Computed values

compound, space group, system, functional, calculated lowest direct bandgap [eV]
ordered Sc0.5Al0.5N, R-3m, (0001) plane strained biaxially by -1.6%, DFT-PBEsol, 2.491
ZnSr2N2, I4/mmm, (001) plane strained biaxially by +2.25%, RPBE, 0.968